DFT results

CH3I/Ni(111) adsorption system by rev-vdW-DF2 → minimum bond length from adsorbed-species iodine to surface nickel 2.57 angstrom, C–H bond length in the adsorbate 1.09 angstrom, C–I bond length in the adsorbate 2.23 angstrom